Calculated properties

crystal; symmetry; system; method; shortest Ba–O bond length, q = +3 [angstrom]; magnitude of the Ba displacement from its lattice site for defect charge +3 [angstrom]; shortest Ba–O bond length, q = +1 [angstrom]; magnitude of the Ba displacement from its lattice site for defect charge +1 [angstrom]; shortest Ba–O bond length, q = -1 [angstrom]; magnitude of the Ba displacement from its lattice site for defect charge -1 [angstrom]
ferroelectric LiTaO3; R3c; Ba on Ta's site; DFT-r2SCAN; 2.52; 0.46; 2.41; 0.51; 2.41; 0.65